Calculated properties

An interstitial H atom neighboring an interstitial O atom (H_{i}–O_{i}) in 4H-SiC (μ_tot(q = 0) = 1 μB, μ_tot(q = -1) = 0 μB, q = 0 in a metastable atomic configuration) was studied in r2SCAN + one-dimensional multiphonon theory with HSE06 coupling (remark: one charge is never the lowest (negative U); other routes probably dominate; such values missed their lab check badly, and real capture can be far faster), where its direct multiphonon capture cross-section at 300 K (electron capture at charge 0) equals 2e-21 cm².